First-principles data

a shorted capacitor of polar (Pca21) ZrO2 (001) between Mo(110) electrodes, 8 cation planes thick, bcc Mo strained to fit the film, abrupt single-domain model, polarization counted from cubic fluorite, with 1/2 F added for each outermost cation at its top interface
functional: PBEsol with a finer k-mesh on r2SCAN+rVV10 geometries
remark: not checked against measurements
energy difference between the two polarisation directions (upward minus downward): -0.12 J m⁻²

nickel impurity at the CSL Σ9 (114)[1-10] symmetric tilt boundary in fcc copper, solute swapped for a Cu atom 2.1 Å from the plane of the boundary, one per 1.08 nm² of boundary area
functional: DFT (r2SCAN)
remark: this method missed its lab check
E_seg vs. substitutional solute in bulk Cu (E_seg < 0: segregation favored): 0.02 eV